First-principles data

When RbBaSb (F-43m) is calculated with r2SCAN+rVV10, the heat of formation is -0.91 eV/atom.
We ran r2SCAN+rVV10 on NiFeSe4 (P21/c) and found that its magnetic moment per atom is 0.00 μB per atom.
We ran r²SCAN on CrB3O6 (P6_3/mmc) (bands: r2scan) and found that its frontier d-electron bandwidth W is 2.13 eV, its dominant hopping parameter t for the frontier d bands is 0.511 eV and its energy spread of the frontier d-orbital levels is 0.23 eV.
When AlVMo2O6 (R-3) is calculated with r2SCAN+U (remark: the magnetic order is undecided), the magnetic moment per atom is 0.20 μB per atom.